First-principles data

trigonal ordered LuIn0.5Ga0.5CO [P3m1, no. 156] was studied in SevenNet-0+D3(BJ) (machine-learned potential), where its VRH shear modulus G equals 47.20 GPa, its Young's modulus E in the Hill approximation equals 128.3 GPa, its elastic tensor component C11 equals 258.7 GPa, its elastic tensor component C12 equals 114.6 GPa, its elastic tensor component C13 equals 106.5 GPa and its elastic tensor component C33 equals 204.8 GPa.
Within MACE-MPA-0 (machine-learned potential), tetragonal MnRu4Si3 [I4/mmm, no. 139] (lattice fixed to that of MnRu4Ge3) is found to have a VRH shear modulus G of 95.80 GPa, a Young's modulus E in the Hill approximation of 244.3 GPa, a VRH Poisson's ratio of 0.275, a polycrystalline longitudinal elastic wave velocity vl of 6.138 km s⁻¹, a speed of sound (shear waves, polycrystal) of 3.418 km s⁻¹ and a Debye temperature derived from elastic moduli of 472.9 K.
Within PET-OMat-S (machine-learned potential), tetragonal Mg4Ta2Pd3Ir3 [P4/mmm, no. 123] is found to have a VRH shear modulus G of 47.14 GPa, a Young's modulus E in the Hill approximation of 126.2 GPa, an elastic tensor component C11 of 205.3 GPa, an elastic tensor component C12 of 68.93 GPa, an elastic tensor component C13 of 120.0 GPa and an elastic tensor component C33 of 144.5 GPa.
Within SevenNet-l3i5 (machine-learned potential), trigonal Li3AcAs2 [P-3m1, no. 164] is found to have a VRH shear modulus G of 20.57 GPa, a Young's modulus E in the Hill approximation of 53.33 GPa, an elastic tensor component C11 of 80.95 GPa, an elastic tensor component C12 of 20.54 GPa, an elastic tensor component C13 of 26.87 GPa and an elastic tensor component C33 of 83.06 GPa.